Calculated properties

| formula | symmetry | system | theory | remark | κ_L reduction at 300 K [%] | 300 K thermal resistivity rise due to defects [m K/kW] |
|---|---|---|---|---|---|---|
| 3C-carborundum | F4̄3m | As_C defect, 1E20 defects/cc, defect charge +1, free-carrier scattering off | r2SCAN + T-matrix and Boltzmann transport | this method missed its lab check on dopants that give free carriers; the defect's scattering is probably a little low; may not be converged in the phonon mesh | 55 | 2.5 |